At the DFT (PBEsol) level, rhombohedral IrLiGe₂O₆ in R3 shows a bulk modulus of 162 GPa.

At the DFT (PBEsol) level, tetragonal CuSrO₂ shows a bulk modulus of 123 GPa.

According to DFT-LDA, L12 Cu₃Ag has a bulk modulus of 175 GPa.

At the MACE-MPA-0 (machine-learned potential) level, tetragonal Rh₂CrGe in I4/mmm shows a bulk modulus of 207 GPa.

According to PET-OMat-S (machine-learned potential), tetragonal Ni₂Pd₅Fe₂Si in P4/mmm has a bulk modulus of 155 GPa.

At the MACE-MPA-0 (machine-learned potential) level, monoclinic NbTa₃Al₄O₁₆ in C2 shows a bulk modulus of 195 GPa.

At the MACE-MPA-0 (machine-learned potential) level, ZnAl4As4Se in R3m shows a bulk modulus of 78 GPa.

According to MACE-MPA-0 (machine-learned potential), rhombohedral CoMn₃V₂Si₂ in R3m has a bulk modulus of 244 GPa.

According to r2SCAN meta-GGA, tetragonal ZnCd₂MgS₄ in P4̄2m has a bulk modulus of 65 GPa.

According to PET-OMat-S (machine-learned potential), tetragonal Al₄Ag₃La₂Ge in P4̄m2 has a bulk modulus of 75 GPa.

At the PET-OMat-S (machine-learned potential) level, ScNiGa in P-62m shows a bulk modulus of 108 GPa.

According to SevenNet-0+D3(BJ) (machine-learned potential), orthorhombic ScCuBe₂Te₄ in Ama2 has a bulk modulus of 48 GPa.

According to MACE-MPA-0 (machine-learned potential), LaCo2P in Cmmm has a bulk modulus of 116 GPa.

According to MACE-MPA-0 (machine-learned potential), hexagonal CoFe₃Ta₂ in P6₃/mmc has a bulk modulus of 187 GPa.

At the SevenNet-0 (machine-learned potential) level, SnMg2F6 in P-62m shows a bulk modulus of 58 GPa.

At the PET-OMat-S (machine-learned potential) level, rhombohedral ZrBaO₃ in R3̄ (using the SrZrO₃ cell parameters) shows a bulk modulus of 135 GPa.